Simulation summary

1. cubic Cu [No. 225], pair of substitutional aluminum (replacing copper) and interstitial nitrogen atoms, 1.85 Å pair in a 108-site cell, 4 host atoms common to both first shells, N–Cu coordination number 5: PBEsol on rescaled r2SCAN geometries (remark: not checked against measurements) binding energy (positive for attraction) 0.346 eV
2. one K atom on a freestanding ML h-BN membrane with a double-vacancy (DV) defect: HSE06+rVV10 on r2SCAN+rVV10 geometries (remark: the same calculation in r2SCAN+rVV10 missed its lab check) maximum binding energy over all sites, relative to the free atom (positive = bound) 3.76 eV, energy of the transition state for crossing the sheet, with the free atom as zero 1.17 eV, energy at the global minimum site vs. adatom on the pristine sheet -3.57 eV, energy difference between the penetration transition state and an adatom on the pristine sheet, positive if the transition state is higher 1.36 eV